{"formula": "AgFrF5", "sg": "C2/m", "case": "+2% biaxial strain in the (010) plane", "xc": "PET-MAD-S 1.6 (machine-learned potential)", "remark": "without LO-TO splitting", "highest-frequency Γ mode without LO–TO splitting [cm-1]": 605}